[r2SCAN+rVV10 in VASP] HCOOH adsorbed on Si(100)-(2×1), with one F on each dimer atom, coverage 0.85 per nm², intact (remark: not checked against measurements; at best metastable, as a reacted form is lower in r2SCAN+rVV10): adsorption energy (negative if bound) = -0.76 eV
[rev-vdW-DF2//r2SCAN+rVV10] dicobalt hexacarbonyl tert-butylacetylene adsorbed on amorphous HfO2 with 6.7 F per nm², coverage 0.84 per nm², intact (remark: not checked against measurements; one small patch, and a learned potential made the glass; the surface is metastable, as it has a lower form): adsorption energy (negative if bound) = -1.10 eV
[rev-vdW-DF2//r2SCAN+rVV10] pyridine adsorbed on chlorinated α-Al2O3(0001), with 5.1 terminal Cl and 5.1 bridging OH per nm², undissociated, 0.73 molecules/nm² (remark: not checked against measurements; at best metastable, as a reacted form is lower in r2SCAN+rVV10): adsorption energy (negative if bound) = -1.04 eV
[rev-vdW-DF2] HCl adsorbed on Ni/Si-terminated NiSi(111) precovered with 2.6 H per nm², 1.16 nm² cell (remark: this method missed its lab check on clean surfaces): adsorption energy (negative if bound) = -0.22 eV, change in adsorption energy from the clean surface (positive if weaker) = 0.05 eV
[RPBE//rev-vdW-DF2] SiH2Cl2 adsorbed on Si-terminated IrSi(011) (axes b < a < c) precovered with 2.5 CH2CHCH2 per nm², 1.57 nm² cell (remark: the same calculation in rev-vdW-DF2 missed its lab check on clean surfaces): adsorption energy (negative if bound) = 0.23 eV
[RPBE//rev-vdW-DF2] TaF5/TaSi2(10-12) (Si-terminated, Si precoverage 11.8 nm⁻²), A = 1.53 nm² (remark: the same calculation in rev-vdW-DF2 missed its lab check on clean surfaces): adsorption energy (negative if bound) = -0.22 eV, change in adsorption energy from the clean surface (positive if weaker) = -0.28 eV
[r2SCAN+rVV10//rev-vdW-DF2] IrCp(CO)2 adsorbed on Ir(111) precovered with 1.2 (Cp) per nm², A = 1.61 nm² (remark: the same calculation in rev-vdW-DF2 missed its lab check on clean surfaces; an adsorbate's ring lies on the surface, and has nearly left its metal): adsorption energy (negative if bound) = -3.83 eV, change in adsorption energy from the clean surface (positive if weaker) = 0.25 eV
[vdW-DF2] RuCp2 adsorbed on Pt(111), with a quarter layer of O in fcc hollows (2×2), coverage 0.94 per nm², intact (remark: not checked against measurements; partly dissociated, with a bond stretched by over 18%; a bond of the surface opens): adsorption energy (negative if bound) = -0.43 eV
[r2SCAN+rVV10//rev-vdW-DF2] MoO2Cl2* on Mo3Si(110) (Si-terminated) with 17.7 Mo per nm² pre-adsorbed, A = 1.35 nm² (remark: the same calculation in rev-vdW-DF2 missed its lab check on clean surfaces; an adsorbed state may be short-lived; it may split as it lands): adsorption energy (negative if bound) = -8.11 eV
[r2SCAN+rVV10//rev-vdW-DF2] Rh(acac)3 on Rh(111) precovered with 15.9 × 10¹⁴ Zn atoms/cm², 1.57 nm² cell, acac: acetylacetonate (remark: the same calculation in rev-vdW-DF2 missed its lab check on clean surfaces; the slab's lower magnetic state isn't used): adsorption energy (negative if bound) = -0.66 eV
[r2SCAN+rVV10//rev-vdW-DF2] CH3NH2 on the Si/Ti-terminated (0001) surface of Ti5Si3 (remark: the same calculation in rev-vdW-DF2 missed its lab check; run without spin, with rev-vdW-DF2's change with spin added; the program warned about an electronic state): adsorption energy (negative if bound) = -1.53 eV, formation energy (against CH4(g), NH3(g) and H2(g)) = -0.38 eV
[HSE06-D3//r2SCAN+rVV10] AsH3 adsorbed on α-cristobalite SiO2(101) with 4.9 F per nm², undissociated, 0.61 molecules/nm² (remark: not checked against measurements): adsorption energy (negative if bound) = -0.29 eV
[rev-vdW-DF2] Al(C2H5)3 adsorbed on Al-terminated θ-CuAl2(001) precovered with 3.3 (Cp) per nm², A = 1.83 nm² (remark: this method missed its lab check on clean surfaces): adsorption energy (negative if bound) = -1.01 eV
[r2SCAN+rVV10//rev-vdW-DF2] AlH3(N(CH3)3) adsorption complex on Al/Ni-terminated NiAl(110) with 3.2 PF3/nm² pre-adsorbed, A = 0.94 nm² (remark: the same calculation in rev-vdW-DF2 missed its lab check on clean surfaces): adsorption energy (negative if bound) = -2.46 eV, change in adsorption energy from the clean surface (positive if weaker) = -0.12 eV
[r2SCAN+rVV10//rev-vdW-DF2] adsorbed SiH2I2 on the Ni-terminated δ-phase Ni2Si(100) slab (lattice parameters b < a < c) with a preadsorbed CH2CHCH2 coverage of 2.9 nm⁻², A = 1.05 nm² (remark: the same calculation in rev-vdW-DF2 missed its lab check on clean surfaces; the layer rearranges into a higher form than its reference, and a lower one may exist; it may split as it lands): adsorption energy (negative if bound) = -1.64 eV
[HSE06-D3//r2SCAN+rVV10] Hf(NMe2)4 adsorbed on GaN(0001), with three F for every four top Ga atoms, undissociated, 0.95 molecules/nm² (remark: not checked against measurements; partly dissociated, with a bond stretched by over 18%; the slab has an unscreened polarization field; a bond of the surface opens): adsorption energy (negative if bound) = -5.21 eV
[RPBE//rev-vdW-DF2] adsorbed cyclo[CH(SiH3)CHCHCHCH] on tetragonal MoSi2(110) with Mo/Si termination (remark: the same calculation in rev-vdW-DF2 missed its lab check; some starts fell apart, so it may be short-lived): adsorption energy (negative if bound) = -0.74 eV, formation energy (against SiH4(g), CH4(g) and H2(g)) = 5.94 eV
[HSE06-D3//r2SCAN+rVV10] SiMe3(NMe2) adsorbed on GaAs(100)-(2×2), ending in As dimers with one H each, undissociated, 0.78 molecules/nm² (remark: not checked against measurements; at best metastable, as a reacted form is lower in r2SCAN+rVV10): adsorption energy (negative if bound) = -0.81 eV
[RPBE//rev-vdW-DF2] Pt(CH2CHCH2)2 adsorbed on Si-terminated PtSi(011) (axes b < a < c) precovered with 3.8 N(CH3)2 per nm², A = 1.58 nm² (remark: the same calculation in rev-vdW-DF2 missed its lab check on clean surfaces): adsorption energy (negative if bound) = 1.21 eV
[optB88-vdW//rev-vdW-DF2] Al(CH3)3(ads) on Al3Ta(110) (Al-term., 8.6 CH3/nm² preadsorbed), A = 1.4 nm² (remark: the same calculation in rev-vdW-DF2 missed its lab check on clean surfaces; an adsorbed state may be short-lived; it may split as it lands; the layer has a lower arrangement that the search missed): adsorption energy (negative if bound) = -0.65 eV
[optB88-vdW//rev-vdW-DF2] CH3OH(ads) on Mo(110) with an initial EtCp coverage of 2.3 per nm², A = 1.75 nm² (remark: the same calculation in rev-vdW-DF2 missed its lab check on clean surfaces): adsorption energy (negative if bound) = -0.56 eV
[RPBE-D3//r2SCAN+rVV10] SiH2I2 on Si0.5Ge0.5(100) whose Si–Ge dimers carry OH on Si and H on Ge, alternating sides along the row, undissociated, 0.82 molecules/nm² (remark: not checked against measurements; one random arrangement of the alloy; at best metastable, as a reacted form is lower in r2SCAN+rVV10): adsorption energy (negative if bound) = -0.52 eV
[RPBE//rev-vdW-DF2] Si3H8/CoSi(100) adsorption system (Co/Si-terminated, 3.4 CO/nm² preadsorbed), A = 1.17 nm² (remark: the same calculation in rev-vdW-DF2 missed its lab check on clean surfaces; it may split as it lands): adsorption energy (negative if bound) = -0.95 eV
[RPBE//rev-vdW-DF2] H2O adsorbed on the Ru(0001) surface precovered with 5.9 × 10^14 Cl atoms/cm², A = 1.02 nm² (remark: the same calculation in rev-vdW-DF2 missed its lab check on clean surfaces): adsorption energy (negative if bound) = -0.33 eV, change in adsorption energy from the clean surface (positive if weaker) = -0.15 eV